First-principles data

Compound; Symmetry; Case; Method; Remark; Result
IrSi; Pnma; free-standing 1.66 nm thick (101) film, 24 atomic layers, both faces Ir-terminated and cut 0.21 Å above the next Si layer, 300 K, current along [10-1]; PBEsol on rescaled r²SCAN geometries; "not checked against measurements; functionals differ widely on its moments"; "conductance per unit width in the ballistic limit 4.95 G₀/nm; area-specific ballistic conductance G_bal/A 0.231 ×10¹⁵ S/m²; conductance per unit cross section relative to bulk in the ballistic limit 0.852; conductivity relative to bulk at the same constant relaxation time 0.677"
an O vacancy near the interface of Al2O3 on As-terminated In0.5Ga0.5As(001); -; 3.6 Å into the amorphous Al2O3 from interface 2, the lower As-terminated (001) face of In0.5Ga0.5As against Al2O3, at a site bonded to 3 Al; DFT-HSE06; "one site in one model; includes a wider rearrangement of the stack; not converged with the cell's size; a lower structure may be missing; this method missed its lab check"; effective correlation energy U_eff at charge state +1 -1.49 eV
fluorinated wurtzite-phase ZnO(10-10) carrying 11.9 F/nm²; -; "O atom (in C5HF6O2; bonded to C, and to 2 Zn of the surface) of reacted hexafluoroacetylacetone (enol) (split into C5HF6O2 (on Zn) and H (on O)), adsorbate coverage of 0.75 per nm²"; PBEsol ΔSCF on r²SCAN+rVV10 geometries; "not checked against measurements; the surface is metastable, as it has a lower form; other products may be lower"; core-level O 1s binding-energy shift relative to O bonded to C in gaseous Hhfac -0.45 eV
baddeleyite (ZrO2); -; Pd-for-Zr substitution, charge -1, spin 1/2, about C1 symmetry, nucleus: O with 2 Zr at 2.00 to 2.08 Å and 1 Pd at 2.24 Å, 2.24 Å from the atom with the most spin; r²SCAN on HSE06 geometries; -; "¹⁷O quadrupolar coupling constant CQ -2.95 MHz; integrated spin magnetization in the atom's Voronoi volume 0.130 electrons"
hydroxylated monoclinic HfO2(-111) surface (2.3 terminal OH/nm², 2.3 bridging OH/nm²); -; "C atom (in C12H29N3Ta; bonded to 2 H, N and C; one of 4 alike) of the adsorbed product of the step O-H* + Ta(NtBu)(NEt2)3 → O-Ta(NtBu)(NEt2)2* + HNEt2, adsorbate coverage of 0.76 per nm²"; r²SCAN ΔSCF on r²SCAN+rVV10 geometries; "not checked against measurements; the product may have lower forms"; "core-level C 1s binding-energy shift (relative to C bonded to 2 H, N and C in gaseous Ta(NtBu)(NEt2)3, a mean over 6 such atoms) -0.44 eV; initial-state part of the C 1s shift (relative to C bonded to 2 H, N and C in gaseous Ta(NtBu)(NEt2)3, a mean over 6 such atoms) 0.59 eV; final-state (screening) part of the C 1s shift (relative to C bonded to 2 H, N and C in gaseous Ta(NtBu)(NEt2)3, a mean over 6 such atoms) -1.03 eV"
(OH + H)/Si(100)-(2×1) with one pair on every dimer and all pairs oriented alike along the row; -; band of the bend of OH bonded to Si (one mode per cell) at the reacting site after the step O-H* + MoO2Cl2 → O-MoO2Cl* + HCl, 1.2 nm² surface cell; rev-vdW-DF2; "not checked against measurements; the product may have lower forms"; infrared band strength per cell for out-of-plane polarisation 4.5 km/mol
α-Al2O3 (0001) (hydroxylated, bridging OH: 15.3 nm⁻²); -; "O atom (in a molecule with no bond to the surface; bonded to H and O; accepting an H bond from O, donating an H bond to O) of intact adsorbed H2O2, adsorbate coverage of 0.73 per nm²"; r²SCAN on r²SCAN+rVV10 geometries; less sure, as electrons probably drifted into a level that the hole pulls down; "final-state partial charge on O from Bader analysis, including the charge of the core hole -0.36 e; number of electrons gained by the adsorbate on core-hole formation from Bader analysis, which overestimates the charge transfer 0.23"
fluorinated rutile SnO2(110) surface with F coverage of 9.3 nm⁻²; -; reaction Sn* + 4 F* + PMe3(g) → Sn vacancy + SnF4(PMe3)(g) at a top Sn atom (originally bonded to 5 O and 1 F), 1.29 nm² supercell; RPBE//r²SCAN+rVV10; "not checked against measurements; sensitive to the slab's thickness"; net reaction energy per atom removed 1.59 eV
amorphous In-Ga-Zn oxide (In:Ga:Zn = 2:3:1); -; "Zn atom (bonded to 4 O; 2.89 Å from the defect) at interstitial H (charge -1; as H on metal; nearest metals Zn at 1.7 Å, Ga at 2.0 Å, In at 2.2 Å, In at 2.3 Å and Zn at 2.9 Å)"; HSE06 on r²SCAN geometries; "such values missed their lab check; a learned potential made the glass; usually not the lowest form at this charge"; ⁶⁷Zn NQCC (C_Q) 22.5 MHz
heavily doped InSb (F-43m) with 6.25% substitution of Sb by C ([C] = 9.0×10²⁰ cm⁻³); -; ordered doping with neutral centers, lattice parameters constrained to undoped r2SCAN+rVV10 values, excluding spin-orbit coupling; HSE06 on r²SCAN geometries; not checked against measurements; "Fermi velocity relative to that of the undoped band, corrected for supercell zone folding 0.95; spectral weight retained by the unfolded band at EF 86 %; fraction of the band's weight on carbon at the Fermi surface 1.2 %; wavefunction weight of the undoped band on the replaced atom at kF 4.9 %"
w-AlN; -; vacancy-Hf pair (v_N–Hf_Al), defect charge -1, electron spin 1/2, point symmetry ~C1; r²SCAN on HSE06 geometries; -; "N↑ − N↓ summed over all Al atoms 0.43 electrons; N↑ − N↓ summed over all Hf atoms 0.33 electrons; N↑ − N↓ summed over all N atoms 0.24 electrons"
Ni3Al; Pm-3m, #221; migration of the N interstitial; r²SCAN+rVV10 on rescaled r²SCAN geometries; "not checked against measurements; run without spin, though r2SCAN would give the crystal moments"; "classical energy barrier to three-dimensional migration (no ZPE) 2.36 eV; migration energy Em for three-dimensional diffusion including r2SCAN ZPE 2.33 eV"